| Crystal | Case | Theory | Remark | Binding energy to the surface (negative if bound) [eV] |
|---|---|---|---|---|
| F2/α-cristobalite SiO2(101), surface groups: 2.4 OSiMe3 nm⁻² + 2.4 OH nm⁻² | molecularly adsorbed at 0.61 per nm² | rev-vdW-DF2//r2SCAN+rVV10 | not checked against measurements; one of several forms of this termination; at best metastable, as a reacted form is lower in r2SCAN+rVV10 | -0.23 |